First-principles data

ZrMn6GaGe5 [P-6m2]
functional: SevenNet-0 (machine-learned potential)
remark: without LO-TO splitting
highest zone-center phonon frequency: 242 cm-1

HfS2O6 [P-3m1]
functional: r²SCAN+D3(BJ)
remark: doubtful: two programs disagree under rev-vdW-DF2
lattice constant c: 5.341 Å

SrMgPt4Sn2 [R-3m], +0.5% uniaxial strain along [0001]
functional: DFT-LDA
density of states within about 0.2 eV of the Fermi level: 0.357 states/eV per atom

MnTiSb2 [P-3m1], cell parameters taken from MnHfSb2
functional: r²SCAN
mean distance to the nearest neighbour: 2.858 Å
mean distance from the Ti site to its 8 nearest neighbours: 2.964 Å

RbNa2Tl3I6 [C2/m]
functional: r²SCAN
hole mass (harmonic mean over directions): 0.823 m_e

Fe6In2SnPb3 [Imm2], P = 3 GPa
functional: r²SCAN+rVV10
remark: not the ground state
net magnetic moment: 1.2 μB/atom

CaZn2O3 [Immm], P = 5 GPa
functional: HSE
calculated band gap: 3.1 eV

Sn3PbO8 [Pm], (001)-plane biaxial strain: +2%
functional: MACE-MPA-0 (machine-learned potential)
energy relative to the unstrained cell: 3.297 meV/atom
mean in-plane stress, positive in tension: 2.072 GPa

Pt3TeS3Se2 [P3m1], -3% equibiaxial strain in (0001), other strain components zero
functional: r²SCAN+rVV10
density of states within about 0.2 eV of the Fermi level: 0.160 states/eV per atom

Hf3TiTa4Si4 [Amm2], uniaxial [010] strain of -1%
functional: r²SCAN
volume: 17 Å³/atom

theta-Al2Cu, uniaxial [100] strain of -0.75%
functional: HSE
remark: doubtful: the k-mesh, or the interpolation on it, may be too coarse
density of states within about 0.2 eV of the Fermi level: 0.282 states/eV per atom

Cr5Co [Cmmm]
functional: r²SCAN
remark: not the ground state; doubtful
density of states within about 0.2 eV of the Fermi level: 0.728 states/eV per atom
spin polarisation near the Fermi level: 23.64 %
largest spin moment on one atom: 1.613 μB